Within r²SCAN, LuZnPO in R-3m is found to have a volume of 15.8 Å3/atom. Within TASK, Sn2H2Cl4 in P21/c (remark: doubtful) is found to have a hole eff. mass (directional harmonic avg.) of 2.767 m_e. Within r²SCAN, GaZn4Pt2Si in P-62m is found to have a density of 10.15 g/cm^3, an average nearest-neighbor distance of 2.509 Å, a unit-cell parameter a of 7.270 Å and a c of 8.033 Å. Within PET-MAD-S 1.6 (machine-learned potential), MgAuY2 in Fm-3m is found to have a volume of 24.3 Å3/atom.